Computed values

| formula | case | functional | remark | result |
|---|---|---|---|---|
| near-interface Si dangling bond backed by three O, SiO₂ on Si₀.₇₅Ge₀.₂₅(110) strained to Si | 4.3 Å into the amorphous SiO2 from interface 2, total charge 0, reaction: Si-H + NH3 → Si-NH2 + H2 | r2SCAN+rVV10 | one path at one site in one model; an end point may not be fully relaxed; may include a change elsewhere in the stack; more than one step, with one saddle converged; the path dips below its end; not checked against measurements | energy of the transition state relative to the final state 1.54 eV |
| H-terminated Si(111) (one H per surface Si atom) | etch step (*Si)3SiH + Br(g) → (*Si)3Si• + HBr(g) (Br• taking H), in-plane cell area of 1.15 nm² | RPBE//r2SCAN+rVV10 | r2SCAN+rVV10 missed its lab check on barriers; a barrierless path may exist; semilocal DFT tends to lower or remove radicals' barriers; the product is barely a minimum; the saddle may be that of another motion | reverse barrier height measured from the adsorbed product state 0.00 eV; ΔE_overall (maximum of later-state minus earlier-state energy, incl. desorption) 0.08 eV |